Compound; Symmetry; System; Functional; Result
CdI2-type HfS2; -; +1.5% biaxial strain in the (0001) plane; r²SCAN+rVV10; "energy relative to the unstrained cell 5.288 meV/atom; mean in-plane stress, positive in tension 2.568 GPa"
monoclinic Cd2Pb2S3Te; Pm; +1.5% uniaxial strain along [010]; r2SCAN meta-GGA; "energy relative to the unstrained cell 0.736 meV/atom; uniaxial stress, positive in tension 0.517 GPa"